DFT results

[PBEsol on rescaled r2SCAN geometries] Ru (space group P63/mmc), interstitial C paired with interstitial O, supercell with 96 lattice sites (remark: not checked against measurements; may not be converged with the cell's size; only an order of magnitude, with no vibrational entropy): log10 of the equilibrium pairing constant (the pairs' concentration over the product of the lone atoms', all per host atom, in dilute solution at 100 °C) = 1.1, log10 of the equilibrium pairing constant (the pairs' concentration over the product of the lone atoms', all per host atom, in dilute solution at 400 °C) = 0.9